crystal	method	remark	result
Fm-3m NiSi2(111) on Pnma SrZnO2(001)	r2SCAN+rVV10	this method failed a lab check: work of separation	work of separation 1.78 J/m²
Ca3WO6(001) [P21/c]/AlP(110) [F-43m] junction	r2SCAN+rVV10	-	work of separation 1.64 J/m²; minimum distance across the interface d_min 1.77 Å; interfacial dipole -2.37 eV
I4/mmm WSi2(101) on I41/amd YPO4(100)	r2SCAN+rVV10	-	minimum distance across the interface d_min 1.78 Å; interfacial dipole 1.30 eV
Ir(111) on NaF(001) (rock salt structure)	r2SCAN+rVV10	this method failed a lab check: a work of adhesion's change between two substrates	work of separation 0.43 J/m²; work of adhesion (capped at twice the metal surface energy) 0.43 J/m²; Young's contact angle 149 °